First-principles data

Within r2SCAN on r2SCAN+rVV10 geometries, a surface Al atom (bonded to 4 O; 2.9 Å below the surface's top heavy atom; one of 2 alike) of amorphous Al2O3 bearing 7.2 fluorine atoms per square nanometer (remark: one small patch, and a learned potential made the glass; the surface is metastable, as it has a lower form) is found to have a Bader effective charge of aluminum in the ground state of 2.48 e, a net Bader charge of the core-ionized aluminum atom, core-hole charge included of 2.95 e and an initial-state ΔBE(Al 2p3/2) range across like atoms (max − min) of 0.19 eV.
Within r2SCAN, Mg_Al–V_N in wurtzite AlN (charge +2, atom: Al with 4 N at 1.83 to 2.20 Å and 1 Al at 2.63 Å, 2.6 Å from the defect) is found to have a ground-state partial charge on aluminum from Bader analysis of 2.37 e and a Δq_Bader(Al) relative to the pristine bulk of -0.03 e.